| compound | theory | remark | activation barrier from the adsorbed reactant [eV] | energy of the transition state relative to the gas-phase reactant [eV] |
|---|---|---|---|---|
| NHNH(ads) → 2 NH(ads) on Mo(321) | rev-vdW-DF2 | this method missed its lab check | 0.18 | -3.41 |